Simulation summary

[AFQMC on cohesion (with the RPA's size correction)] MgAl2Se4 (Cmmm): AFQMC cohesive energy = 3.91 eV per atom, proportion of the cohesion energy arising from correlation effects = 36 %
[AFQMC on cohesion (with the RPA's size correction)] Mg₂AsN₃ (Cmc2₁, orthorhombic): AFQMC cohesive energy = 4.14 eV per atom, proportion of the cohesion energy arising from correlation effects = 50 %
[AFQMC on cohesion (with the RPA's size correction)] ordered Sr₀.₅Ca₀.₅S (Pmmn, orthorhombic): AFQMC cohesive energy = 4.85 eV per atom, proportion of the cohesion energy arising from correlation effects = 27 %
[AFQMC on cohesion (with the RPA's size correction)] In₂GeSe₄ (C2/m, monoclinic): AFQMC cohesive energy = 3.29 eV per atom, proportion of the cohesion energy arising from correlation effects = 54 %